| Compound | Symmetry | System | Functional | Result |
|---|---|---|---|---|
| La3Ni2B2N3 | I4/mmm | neutral vacant N site (Va_N), under nitrogen-rich conditions | DFT-r2SCAN | formation energy 2.92 eV |
| Ag2In2Se3S | C2 | - | G0W0 with spin-orbit coupling | theoretical band gap 1.17 eV |